Simulation summary

trigonal NbWMo$_{2}$S$_{8}$ [#156] was studied in PBE+D3(BJ), where its energy of formation equals -1.02 eV per atom.

Within PBEsol, orthorhombic MgGeO$_{2}$ [#36] is found to have an energy of formation of -1.81 eV per atom.

Ag2CdGeO4 [P-3m1] was studied in r2SCAN (remark: doubtful: it includes the strain energy of another functional's geometry), where its energy of formation equals -0.75 eV per atom.

trigonal HfSSe [#164] (P-3m1 order with 38% unlike pairs) was studied in PBE+D3(BJ), where its energy of formation equals -1.51 eV per atom.

PrCr3B3 [P63/mmc] was studied in PBE, where its energy of formation equals 0.19 eV per atom.

VSn2 [Fddd] was studied in MACE-MPA-0 (machine-learned potential), where its energy of formation equals -0.06 eV per atom.

Within SevenNet-l3i5 (machine-learned potential), InGaSeTe [P-6m2] (remark: doubtful: it includes the strain energy of another functional's geometry) is found to have an energy of formation of -0.38 eV per atom.

Within PBE+D4, cubic K$_{3}$SbTe$_{4}$ [#217] is found to have an energy of formation of -0.59 eV per atom.

Within LDA, Hg2TeS [Fmmm] (remark: doubtful: it includes the strain energy of another functional's geometry) is found to have an energy of formation of 0.09 eV per atom.

Within PBE, Ag3CuSn4 [P-3m1] is found to have an energy of formation of 0.02 eV per atom.

monoclinic ordered Hf$_{0.25}$Zr$_{0.75}$O$_{2}$ [#6] was studied in MACE-MPA-0+D3(BJ) (machine-learned potential), where its energy of formation equals -3.62 eV per atom.

Within PBEsol, tetragonal Si$_{2}$CGe [#115] is found to have an energy of formation of 0.26 eV per atom.

Within r2SCAN+rVV10, orthorhombic Pb$_{2}$LaNbO$_{6}$ [#25] is found to have an energy of formation of -2.46 eV per atom.

Within PBEsol, hexagonal ZrC [#186] is found to have an energy of formation of -0.27 eV per atom. Experiment gives ZrC (NaCl type, Fm-3m) a formation enthalpy of -45 kcal/mol.

monoclinic Zr$_{3}$CN$_{2}$ [#12] (C2/m order with 44% unlike pairs) was studied in PBEsol, where its energy of formation equals -1.66 eV per atom.

Within optB88-vdW, Ti4AlN5 [R-3m] (remark: doubtful: it includes the strain energy of another functional's geometry) is found to have an energy of formation of -2.05 eV per atom.

Au2AgGe [Amm2] was studied in PBEsol, where its energy of formation equals 0.04 eV per atom.

hexagonal TiMoN$_{2}$ [#187] was studied in PBE (remark: doubtful: it includes the strain energy of another functional's geometry), where its energy of formation equals -1.13 eV per atom.

Within PBEsol, monoclinic Ta$_{3}$Nb$_{4}$VN$_{8}$ [#8] is found to have an energy of formation of -1.32 eV per atom.

Within PBE+U, trigonal GdIr$_{2}$P$_{2}$ [#154] is found to have an energy of formation of -0.91 eV per atom.

monoclinic ordered InTe$_{0.5}$Se$_{0.25}$S$_{0.25}$ [#6] was studied in MACE-MPA-0+D3(BJ) (machine-learned potential), where its energy of formation equals -0.39 eV per atom.

cubic K$_{2}$SnBr$_{6}$ was studied in PET-OMAD-S (machine-learned potential), where its energy of formation equals -1.30 eV per atom. Experimentally, K2SnBr6 (phase not stated) has a formation enthalpy of -1218 kJ/mol (298 K).

Within PET-OMat-S+D3(BJ) (machine-learned potential), Hf2N2S [P-3m1] is found to have an energy of formation of -1.94 eV per atom.

Within rev-vdW-DF2, Ge7Si5 [Cm] (remark: doubtful: it includes the strain energy of another functional's geometry) is found to have an energy of formation of 0.03 eV per atom.